Computed values

tetragonal ordered Rb0.5K1.5S (No. 115)
functional: HSE
remark: without LO-TO splitting
top optical phonon: 186 cm⁻¹

Ruddlesden–Popper Cs3Cd2Cl7
functional: r2SCAN+D3(BJ)
remark: without LO-TO splitting
top optical phonon: 240 cm⁻¹